| Compound | Case | Method | Remark | Result |
|---|---|---|---|---|
| polar orthorhombic (Pca21) Hf₀.₅Zr₀.₅O₂ with Sr on 3.12% of the cation sites and compensating vacancies on 1.56% of the O sites | clamped to the polar phase's (001) plane at +2% biaxial strain, in its own lowest orientation, one quasi-random Zr16Hf15SrO63 cell | LDA | not checked against measurements | calculated band gap (counting any defect levels) 3.58 eV |
| Hf₀.₅Zr₀.₅O₂:La,H (antipolar Pbca, La = 6.25% of cations, H = 3.12% of anions) | stress-free, one quasi-random Hf15Zr15La2O62H2 cell | r2SCAN | not checked against measurements | calculated band gap (counting any defect levels) 4.33 eV |
| wz-AlN:Sr,Ti with 4.17% Sr and 4.17% Ti as percentages of all cation sites | stress-free, one quasi-random Al44Sr2Ti2N48 cell, lowest unconstrained path found for polarization reversal in 48 formula units | HSE06 on r2SCAN+rVV10 geometries | - | calculated band gap (at the transition state) 3.60 eV |
| cubic rocksalt (B1) Al₀.₇₅Sc₀.₂₅N with magnesium and silicon substituting 2.08% and 2.08% of the cations, respectively | stress-free, one quasi-random Al34Sc12SiMgN48 cell | LDA | the same calculation in HSE06 missed its lab check | calculated band gap (counting any defect levels) 1.63 eV |
| polar Pca21 HfO₂ containing 6.25 Y atoms per 100 cation sites and 1.56 compensating vacancies per 100 O sites (dopants successively filling adjacent cation sheets normal to [001]) | stress-free, Hf30Y2O63 cell | r2SCAN+rVV10 | not checked against measurements | calculated band gap (counting any defect levels) 3.68 eV |
| Cd-doped layered hexagonal ZnS (41.7% of cation sites, layers held flat) | stress-free, one quasi-random Zn28Cd20S48 cell | HSE06 on r2SCAN+rVV10 geometries | this method missed its lab check | calculated band gap (counting any defect levels) 2.53 eV |
| bilayer of α-In2Se3-type Ga2Te3 (fourfold side down) on α-In2Se3-type Ga2Te3 (fourfold side up) in AcBbA BaAcB stacking | sites lettered from the bottom, anions in capitals | r2SCAN+rVV10 | not checked against measurements; a layer's own planes slip at some shifts, so it may keep its form only by symmetry | calculated band gap 0.36 eV |
| tetragonal (P42/nmc) phase of Hf₀.₇₅Zr₀.₂₅O₂ doped with Y on 12.5% of cation sites, with 3.12% of the O sites vacant for charge compensation | stress-free, one quasi-random Hf21Zr7Y4O62 cell | r2SCAN | not checked against measurements; the tetragonal cell has distorted in this method | calculated band gap (counting any defect levels) 4.51 eV |
| polar orthorhombic (Pca21) ZrO₂ with Ba on 3.12% of the cation sites and W on 3.12% of the cation sites | stress-free, one quasi-random Zr30BaWO64 cell, uniform polarization reversal with oxygen crossing the cation planes, through Pbcm | HSE06 on r2SCAN+rVV10 geometries | - | calculated band gap (at the transition state) 3.67 eV |